With ωB97M-V//ωB97X-D3(BJ), we obtain for gaseous Ni(CO)3(CNMe) (name: tricarbonyl(methyl isocyanide)nickel) a Ni 3d contribution to the orbital from which the electron is removed in vertical ionisation of 71 %, a C 2p contribution to the orbital from which the electron is removed in vertical ionisation of 12 %, a C 2s contribution to the orbital from which the electron is removed in vertical ionisation of 6 %, an O 2p contribution to the orbital from which the electron is removed in vertical ionisation of 6 % and a r.m.s. radius of the orbital that loses an electron on vertical ionisation of 1.3 Å. Calculations on gaseous Ni(CO)(PMe3) (name: carbonyl(trimethylphosphine)nickel) with ωB97M-V//ωB97X-D3(BJ) yield a Ni 3d contribution to the orbital from which the electron is removed in vertical ionisation of 72 %, a Ni 4s contribution to the orbital from which the electron is removed in vertical ionisation of 25 % and a r.m.s. radius of the orbital that loses an electron on vertical ionisation of 1.1 Å. With ωB97M-V//ωB97X-D3(BJ), we obtain for gaseous NiMe (name: methylnickel) a Ni 3d contribution to the orbital from which the electron is removed in vertical ionisation of 47 %, a Ni 4s contribution to the orbital from which the electron is removed in vertical ionisation of 42 %, a C 2p contribution to the orbital from which the electron is removed in vertical ionisation of 10 % and a r.m.s. radius of the orbital that loses an electron on vertical ionisation of 1.4 Å. Calculations on gaseous Ni(CO)3(OH2) (name: aquatricarbonylnickel) with ωB97M-V//ωB97X-D3(BJ) yield a Ni 3d contribution to the orbital from which the electron is removed in vertical ionisation of 79 %, a C 2p contribution to the orbital from which the electron is removed in vertical ionisation of 8 %, an O 2p contribution to the orbital from which the electron is removed in vertical ionisation of 6 % and a r.m.s. radius of the orbital that loses an electron on vertical ionisation of 1.1 Å.